Simulation summary

r²SCAN+U+rVV10 predicts that monoclinic SrCa3V4O12 (Pm) has a largest atomic magnetic moment of 0.75 μ_B, a saturation magnetic polarisation Js of 0.00 T and an energy advantage of parallel spin alignment over the best alternative arrangement of -34 meV per magnetic atom.

r²SCAN predicts that tetragonal Mg2HgZnSe4(001) (I-42m) has a surface energy γ of 0.55 J m⁻².

In the lab, NbN (phase not stated) shows a work function of 3.92 eV. r²SCAN gives delta′-niobium nitride(20-21) (P6_3/mmc) a vacuum work function of 3.67 eV.

Boltzmann equation in the hybrid HSE06, with Ir's mass set to 56 predicts that FeIrO4 (Cmmm) (temperature: 300, mass of: Ir, mass: 56.0) (remark: without scattering by spins) has a lattice thermal conductivity along the b axis at 300 K from the Boltzmann transport equation in HSE06 with the atomic mass of one element changed of 24.10 W m-1 K-1 and a κph parallel to c at 300 K from the Peierls–Boltzmann equation at the HSE06 level, with one element assigned a different mass of 37.22 W m-1 K-1.

LDA predicts that orthorhombic AuGe4 (Ccce) (compare: elements) has a volume V calculated within the local density approximation (LDA) of 18.21 Å^3/atom and a LDA formation energy of 0.101 eV/atom.

r²SCAN+U predicts that glaucochroite (CaMnSiO4) has a volume of 12.8 Å^3/atom.

r²SCAN gives trigonal Ac2O3 (actinium oxide) (P-3m1) a G of 40 GPa and a Young's modulus (Y) of 107 GPa.

strained cells' levels (r²SCAN, without spin-orbit coupling) predicts that monoclinic AsSe2 (P2_1) (temperature: 600, bands: hse06, carriers: electrons, doping: 19) has a deformation potential Ξ of the conduction band of 2.6 eV.

r²SCAN with independent particles and HSE06's gap, at 589 nm predicts that tetragonal Rb3Nb(O2)4 (rubidium tetraperoxoniobate) (I-42m) (gap: HSE06, wavelength: 589, thickness: 500) has an index of refraction at λ = 589 nm (if hν is below the direct bandgap) of 1.712 and a double refraction at 589 nm (if that is longer than the direct-gap wavelength) of 0.070.

r²SCAN predicts that orthorhombic Ti4CO (Imma) has a formation enthalpy of -1.31 eV/atom.

HSE gives zircon scandium vanadate (temperature: 300) a κL along the highest-κL direction (BTE, HSE06, 300 K) of 3.59 W m-1 K-1, a κL,avg (300 K, isotopically pure, BTE, HSE06) of 3.50 W m-1 K-1, a 4ph share of the total scattering rate of heat-carrying phonons at 300 K (HSE06 phonon BTE) of 15.7 %, a phonon mean free path at 50% cumulative lattice thermal conductivity at 300 K (BTE, HSE06) of 2.5 nm, an a-axis lattice thermal conductivity at 300 K (BTE, HSE06) of 3.59 W m-1 K-1 and a κL along b at 300 K (BTE, HSE06) of 3.59 W m-1 K-1.

self-consistent phonons (a learned potential corrected by r²SCAN, on DFT's structure as the potential relaxed it when warm) gives trigonal CaPaF6 (P321) (temperature: 300) a σ^A (300 K, SCPH, r2SCAN-corrected MLIP, no zero-point motion) of 0.29.

Meep, on r²SCAN with the gap of HSE06 predicts that monoclinic NaLaScSbO6 (Pc) has a WGP ER (λ = 193 nm) of 9.0 dB and a wire-grid transmittance T at λ = 193 nm of 39 %.

DD-RSH-CAM gives orthorhombic CaNdYBeO5 (Pna2_1) (remark: 4f levels left out) a calculated lowest direct band-to-band transition energy minus band gap in DD-RSH-CAM of 0.00 eV.

GGA-PBEsol gives AlB2-type NbB2 (P6/mmm) a logarithmic average phonon frequency ω_log of 33.0 meV, a London penetration depth λL in the clean limit of 30 nm, a ξ0 (clean limit) of 80 nm, a relative width of the superconducting gap distribution on the Fermi surface of 50 % and a λ⟨ω²⟩ of 1462 meV².

perturbation theory (r²SCAN) gives orthorhombic LiInTeS (I2_12_12_1) an AMSET input high-frequency relative permittivity of 5.8.

r²SCAN gives rhombohedral ordered CdTe0.75S0.25 (R3m) a formation enthalpy of -0.59 eV/atom.

r²SCAN gives Zr2InN (P63/mmc) a ρph(300 K) along the best-conducting direction (r2SCAN) of 29.59 micro-ohm cm.

r²SCAN predicts that hexagonal Zr6CuPb2 (P-62m) has a volume of 22.3 Å^3/atom.

AMSET (on r²SCAN's bands) gives PbZrO4 (P2/c) (wavelength: 248, thickness: 2000, diameter: 50, bias: 3, gap: HSE06, bands: semilocal) a photodiode electron mobility μn of 67.5 cm² V⁻¹ s⁻¹ and a μp in the photodiode of 5.8 cm² V⁻¹ s⁻¹.

r²SCAN predicts that orthorhombic Zr3S4 (Cmmm) has a second-highest principal plasma energy divided by the highest of 0.81, a solar absorptance αs (flat surface) of 37 %, a T_vis (daylight, 200 nm thick film) of 0.00 %, a −Re(ε)/Im(ε) at a wavelength of 555 nm of 1.10, a R(555 nm) of 57 % and a reflectance contrast between polarisations at 555 nm of 13 points.

r²SCAN gives Ca2P2Se6 (P21/c) a m*_DOS,e of 2.43 m_e, a valence-band DOS effective mass of 4.15 m_e, a minimum interband spacing to the next-higher band over near-edge electron states of 0.00 eV, an electron effective mass in the lightest direction of 0.77 m_e, an electron effective mass in the heaviest direction of 4.93 m_e and an energy of the lowest opposite-spin conduction state above the conduction band minimum of 0.00 eV.

r²SCAN+rVV10 gives hexagonal RbSc3Te4 (P6_3/mmc) a magnetic moment of 0.00 Bohr magnetons per atom.

AMSET without the carriers' screening of phonons (r²SCAN's bands fitted to HSE06's, with spin-orbit coupling) predicts that tetragonal HgBeTe2 (I-42d) has a μe (AMSET, 600 K) of 34 cm² V⁻¹ s⁻¹, a peak n-type thermoelectric power factor S²σ at 600 K from AMSET of 25.8 μW/(cm K²), an AMSET thermopower at n = 10¹⁹ cm⁻³ and T = 600 K of -405 μV/K, a zT_max (n-type, 600 K, assumed κ_lat) of 0.87, a μe (AMSET, 600 K, second-best axis) of 47 cm² V⁻¹ s⁻¹ and a 1/τ_POP (electrons, pure crystal, 600 K) of 132.4 per ps.

Boltzmann equation in r²SCAN gives orthorhombic ZnBe2Te3 (Imm2) (temperature: 300) a r2SCAN direction-averaged lattice thermal conductivity κL at 300 K of 20.7 W m-1 K-1, a r2SCAN BTE phonon thermal conductivity κph in the direction of poorest heat conduction at 300 K of 18.23 W m-1 K-1, a ratio of maximum to minimum directional lattice thermal conductivity at 300 K from the Boltzmann transport equation with the r2SCAN functional of 1.33, a mean fractional phonon linewidth at T = 300 K from r²SCAN Boltzmann transport calculations of 0.56 % and a ratio of coherence conductivity κc to total lattice thermal conductivity κL at 300 K (BTE with the r2SCAN functional) of 0.34 %.

Boltzmann equation in the hybrid HSE06, with Nd's mass set to 60 predicts that Nd2SnTe (I41/amd) (temperature: 300, mass of: Nd, mass: 60.0) (remark: without scattering by electrons; metallic, and in good metals electrons carry most of the heat; the lattice part leaves out scattering by electrons, so may be too high) has a HSE06 Boltzmann-transport mean phonon thermal conductivity at 300 K with mass substitution on one element of 19.16 W m-1 K-1, a phonon thermal conductivity κph in the best heat-conducting direction at 300 K from HSE06 Boltzmann transport, with the mass of one atomic species altered of 20.92 W m-1 K-1, a HSE06 Boltzmann-transport lattice thermal conductivity κl along the poorest-conducting direction at 300 K after mass substitution on one element of 15.64 W m-1 K-1, a κph along the most conductive direction divided by κph along the least conductive at 300 K (Peierls–Boltzmann equation, HSE06, one element's mass artificially changed) of 1.34, an average isotopically pure lattice thermal conductivity at 300 K (BTE, HSE06, atomic mass of one element changed) of 20.39 W m-1 K-1 and an a-axis lattice thermal conductivity at 300 K (BTE, HSE06, atomic mass of one element modified) of 20.92 W m-1 K-1.

HSE predicts that orthorhombic distrontium germanide (Pnma) has a calculated energy band gap of 0.80 eV.

HSE predicts that Y4Al4O11 (P1) has a calculated Eg (direct) of 3.01 eV.

r²SCAN gives tetragonal NdFe2P2 (I4/mmm) (remark: 4f levels left out) a calculated energy band gap of 0.00 eV.

r²SCAN+rVV10 predicts that rhombohedral In3S (R-3m) has a density of 6.35 g cm⁻³, an energy above the convex hull of competing phases of 67 meV/atom, an atomization energy per atom of 3.04 eV/atom and a total density of states (TDOS) at EF of 0.33 per eV per atom.

Boltzmann equation in the hybrid HSE06, with Ga's mass set to 27 predicts that tetragonal AgZn2GaS4 (I-42m) (temperature: 300, mass of: Ga, mass: 27.0) has a HSE06 Boltzmann-transport mean phonon thermal conductivity at 300 K with mass substitution on one element of 5.26 W m-1 K-1, a phonon thermal conductivity κph in the best heat-conducting direction at 300 K from HSE06 Boltzmann transport, with the mass of one atomic species altered of 5.58 W m-1 K-1, a HSE06 Boltzmann-transport lattice thermal conductivity κl along the poorest-conducting direction at 300 K after mass substitution on one element of 4.63 W m-1 K-1, a κph along the most conductive direction divided by κph along the least conductive at 300 K (Peierls–Boltzmann equation, HSE06, one element's mass artificially changed) of 1.20, an average isotopically pure lattice thermal conductivity at 300 K (BTE, HSE06, atomic mass of one element changed) of 5.37 W m-1 K-1 and a mean relative phonon linewidth at 300 K (BTE, HSE06, one element's mass changed) of 1.96 %.

r²SCAN predicts that trigonal Nb3W2Mo4(0001) (P-3m1) has a surface energy γ of 2.96 J m⁻².